* adsorbate-free W (110) facet, surface W atom (bonded to 10 W, and to 2 C of the adsorbate; 0.1 Å below the adsorbate-free surface's top heavy atom) beside intact adsorbed hexafluorobutadiene, θ = 0.88 nm⁻²: r2SCAN+rVV10 (remark: at best metastable, as a reacted form is lower) minimum bond distance r$_{min}$(W–W) 2.64 angstrom, length of the longest tungsten–tungsten bond 3.19 angstrom, smallest r(W–C) to the adsorbed species 2.21 angstrom, longest surface–adsorbate W–C bond 2.31 angstrom